Calculated properties

With rev-vdW-DF2, we obtain for *Ir(CO) → *Ir + *CO on Ir(111) a r(Ir···C) of the scissile bond in the transition structure of 2.27 angstrom, an absolute value of the transition-state imaginary frequency, frozen slab of 200 1/cm, a Bader charge on the adsorbate in the transition state (net) of -0.20 e and a ΔE_ZPE‡ for the forward reaction of -0.03 eV.